Computed values

| crystal | functional | remark | result |
|---|---|---|---|
| hexagonal Na<sub>3</sub>P (0001)/hexagonal BN (0001) | r2SCAN+rVV10 | - | work of separation 0.241 J/m²; shortest distance across 3.04 Å; interface dipole 0.371 eV |
| cubic CoSi<sub>2</sub> (111)/tetragonal SnO<sub>2</sub> (100) | r2SCAN+rVV10 | this method failed a lab check: work of separation | work of separation 2.09 J/m² |
| cubic Y<sub>2</sub>O<sub>3</sub> (110)/cubic BaF<sub>2</sub> (110) | r2SCAN+rVV10 | - | work of separation 0.898 J/m²; shortest distance across 2.26 Å; interface dipole 0.609 eV |
| orthorhombic PtO<sub>2</sub> (100)/rhombohedral YOF (0001) | r2SCAN+rVV10 | - | work of separation 1.33 J/m²; shortest distance across 1.97 Å; interface dipole 1.24 eV |